Simulation summary

When Ta$_5$NbHf$_4$Si$_6$ (P3) is calculated with PBEsol, the density is 11.69 g/cm³, the mean distance to the nearest neighbour is 2.632 Å, the lattice constant a is 7.641 Å, the lattice constant c is 5.281 Å and the mean distance from the Nb site to its 8 nearest neighbours is 2.685 Å.
When Sr2HfNbO6 (I4/m) is calculated with PBEsol, the density is 6.837 g/cm³, the mean distance to the nearest neighbour is 2.144 Å, the lattice constant a is 5.681 Å, the lattice constant c is 8.166 Å and the mean distance from the Nb site to its 6 nearest neighbours is 2.017 Å.
We ran PBEsol on VTaS$_5$ (P2/m) and found that its density is 4.742 g/cm³, its mean distance to the nearest neighbour is 2.274 Å, its lattice constant a is 4.406 Å, its lattice constant b is 4.641 Å, its lattice constant c is 13.43 Å and its β of the conventional cell is 90.37 °.
We ran PBEsol on CuNa$_2$Cl$_3$ (P$\bar{3}$m1) and found that its density is 3.070 g/cm³, its mean distance to the nearest neighbour is 2.657 Å, its lattice constant a is 3.814 Å, its lattice constant c is 9.270 Å and its mean distance from the Na site to its 6 nearest neighbours is 2.764 Å.
When trisilicon tetranitride (Si$_3$N$_4$) (P6$_3$/m) (at 20 GPa, starting from the P63/m structure) is calculated with PBE, the density is 3.376 g/cm³, the mean distance to the nearest neighbour is 1.703 Å and the shortest distance from Si to another atom is 1.701 Å. Experiment gives Si3N4 (P63/m) at ambient pressure a density of 3.2 g/cm³ (ceramic, hot-pressed, >95% Si3N4).
We ran PBEsol on TaZrSi$_2$ (Pmmm) and found that its density is 8.293 g/cm³, its mean distance to the nearest neighbour is 2.651 Å, its lattice constant a is 3.708 Å, its lattice constant b is 3.791 Å, its lattice constant c is 4.677 Å and its mean distance from the Zr site to its 12 nearest neighbours is 2.882 Å.
We ran PBE on GaAlTe3 (C2/m) and found that its density is 5.377 g/cm³, its mean distance to the nearest neighbour is 2.695 Å, its lattice constant a is 17.80 Å, its lattice constant b is 4.199 Å, its lattice constant c is 8.138 Å and its β of the conventional cell is 103.0 °.
We ran PBE+D3(BJ) on Ga4Se3S (P3m1) (remark: doubtful) and found that its density is 4.814 g/cm³ and its lattice constant c is 15.71 Å.
We ran PBEsol on ZrWC$_2$ (P3m1) and found that its density is 9.194 g/cm³, its mean distance to the nearest neighbour is 2.088 Å, its lattice constant a is 3.612 Å, its lattice constant c is 19.12 Å and its mean distance from the Zr site to its 4 nearest neighbours is 2.162 Å.
When Nb2Ta3 (I4/mmm) is calculated with r²SCAN, the density is 13.41 g/cm³, the mean distance to the nearest neighbour is 2.858 Å, the lattice constant a is 3.305 Å, the lattice constant c is 16.52 Å and the mean distance from the Ta site to its 8 nearest neighbours is 2.866 Å.
When AlIn$_3$P$_2$N$_2$ (Imm2) is calculated with PBE, the density is 4.875 g/cm³, the mean distance to the nearest neighbour is 2.194 Å, the lattice constant a is 7.606 Å, the lattice constant b is 7.641 Å and the lattice constant c is 10.82 Å.
We ran PBEsol on Al$_2$Ni$_2$CoTa (Amm2) and found that its density is 9.040 g/cm³, its mean distance to the nearest neighbour is 2.488 Å, its lattice constant a is 2.750 Å, its lattice constant b is 4.301 Å, its lattice constant c is 12.77 Å and its mean distance from the Ta site to its 14 nearest neighbours is 2.727 Å.
We ran PBE on WTa$_3$ (Cmmm) and found that its density is 17.07 g/cm³, its mean distance to the nearest neighbour is 2.796 Å, its lattice constant a is 3.258 Å, its lattice constant b is 4.686 Å, its lattice constant c is 9.260 Å and its mean distance from the W site to its 8 nearest neighbours is 2.815 Å.
When zinc-blende gallium(III) antimonide (F$\bar{4}$3m) is calculated with PBE, the density is 5.319 g/cm³, the mean distance to the nearest neighbour is 2.688 Å, the lattice constant a is 6.207 Å and the mean distance from the Sb site to its 4 nearest neighbours is 2.688 Å. Experimentally, it has a density of 5.6 g/cm³ (solid at its melting point) and a = 6.096 Å (zincblende, 298 K).
We ran r²SCAN on potassium triiodomercurate(II) (KHgI$_3$) (Pm$\bar{3}$m) and found that its density is 4.813 g/cm³, its mean distance to the nearest neighbour is 3.239 Å, its lattice constant a is 5.982 Å and its mean distance from the Hg site to its 6 nearest neighbours is 2.991 Å.
When SnCaF$_4$ (P4/nmm) is calculated with PBE+D3(BJ), the density is 4.294 g/cm³, the mean distance to the nearest neighbour is 2.238 Å, the lattice constant a is 4.282 Å, the lattice constant c is 9.901 Å and the mean distance from the Sn site to its 5 nearest neighbours is 2.223 Å.
We ran PBEsol on MnMgS$_2$ (R3m) (remark: not the ground state) and found that its density is 2.728 g/cm³, its mean distance to the nearest neighbour is 2.397 Å, its lattice constant a is 3.968 Å, its lattice constant c is 19.19 Å and its mean distance from the Mg site to its 4 nearest neighbours is 2.438 Å.
When Hg$_5$STe$_4$ (R3m) is calculated with PBE, the density is 7.366 g/cm³, the mean distance to the nearest neighbour is 2.794 Å, the lattice constant a is 4.621 Å, the lattice constant c is 56.52 Å and the mean distance from the Hg site to its 4 nearest neighbours is 2.831 Å.
We ran LDA on Ga$_4$Sb$_3$As (Pmm2) and found that its density is 5.667 g/cm³, its mean distance to the nearest neighbour is 2.532 Å, its lattice constant a is 4.215 Å, its lattice constant b is 8.437 Å, its lattice constant c is 5.926 Å and its mean distance from the Sb site to its 4 nearest neighbours is 2.614 Å.
We ran PBE on AgLiCl$_3$ (R3c) and found that its density is 3.380 g/cm³, its mean distance to the nearest neighbour is 2.569 Å, its lattice constant a is 6.483 Å, its lattice constant c is 17.91 Å and its mean distance from the Cl site to its first shell of neighbours is 2.565 Å.
When SbVS$_4$ (P$\bar{6}$m2) is calculated with rVV10, the density is 3.990 g/cm³, the mean distance to the nearest neighbour is 2.555 Å, the lattice constant a is 3.433 Å, the lattice constant c is 12.27 Å and the mean distance from the V site to its 6 nearest neighbours is 2.452 Å.
When PtMo$_2$TiTe$_8$ (Pmm2) is calculated with rev-vdW-DF2, the density is 7.809 g/cm³, the mean distance to the nearest neighbour is 2.736 Å, the lattice constant a is 3.616 Å, the lattice constant b is 13.93 Å, the lattice constant c is 6.147 Å and the mean distance from the Pt site to its 6 nearest neighbours is 2.750 Å.
We ran r2SCAN+D3(BJ) on As$_2$I$_2$F$_{11}$ (C2) and found that its density is 4.259 g/cm³, its mean distance to the nearest neighbour is 1.857 Å, its lattice constant a is 12.55 Å, its lattice constant b is 8.264 Å, its lattice constant c is 4.873 Å and its β of the conventional cell is 109.0 °.
We ran PBEsol on Ru$_3$MoZr$_2$Si$_3$ (Amm2) and found that its density is 8.212 g/cm³, its mean distance to the nearest neighbour is 2.518 Å, its lattice constant a is 3.701 Å, its lattice constant b is 10.94 Å, its lattice constant c is 6.648 Å and its mean distance from the Mo site to its 11 nearest neighbours is 2.814 Å.
When AgLiH$_2$ (Pmn2$_1$) is calculated with PBE, the density is 4.556 g/cm³, the mean distance to the nearest neighbour is 1.864 Å, the lattice constant a is 3.154 Å, the lattice constant b is 5.363 Å, the lattice constant c is 5.035 Å and the mean distance from the H site to its first shell of neighbours is 1.872 Å.
We ran PBEsol on Pb$_7$Se$_6$Te (C2/m) and found that its density is 8.368 g/cm³, its mean distance to the nearest neighbour is 3.056 Å, its lattice constant a is 18.96 Å, its lattice constant b is 4.351 Å, its lattice constant c is 10.65 Å and its β of the conventional cell is 112.0 °.
We ran PBEsol on CoFeNbSi (F$\bar{4}$3m) (-3% strain applied along the [110] axis) and found that its density is 8.089 g/cm³, its mean distance to the nearest neighbour is 2.469 Å, its shortest distance from Fe to its first shell of neighbours is 2.469 Å, its longest distance from Fe to its first shell of neighbours is 2.542 Å and its mean transverse strain is 1.125 %.
When Bi$_2$Ga$_2$Te$_3$ (R$\bar{3}$m) is calculated with PBE+D3(BJ), the density is 7.958 g/cm³, the mean distance to the nearest neighbour is 2.907 Å, the lattice constant a is 4.129 Å, the lattice constant c is 39.86 Å and the mean distance from the Ga site to its 6 nearest neighbours is 2.881 Å.
When GaInPAs (R3m) is calculated with PBE, the density is 4.795 g/cm³, the mean distance to the nearest neighbour is 2.506 Å, the lattice constant a is 4.131 Å, the lattice constant c is 20.41 Å and the mean distance from the Ga site to its 4 nearest neighbours is 2.487 Å.
When HfTiPb$_2$O$_6$ (Amm2) is calculated with PBEsol (remark: doubtful), the density is 9.247 g/cm³, the lattice constant c is 8.247 Å and the mean distance from the Hf site to its 6 nearest neighbours is 2.069 Å.
When fcc nickel is calculated with PBEsol, the density is 9.351 g/cm³, the mean distance to the nearest neighbour is 2.452 Å, the lattice constant a is 3.467 Å and the mean distance from the Ni site to its 12 nearest neighbours is 2.452 Å. In experiments on it, the density is 8890 kg/m³ (298 K, 99.6% Ni) and a = 3.525 Å (cubic).
We ran PBEsol on hexagonal FeGe (P6/mmm) (spins alternating (0001) planes) and found that its density is 7.733 g/cm³ and its mean distance to the nearest neighbour is 2.443 Å.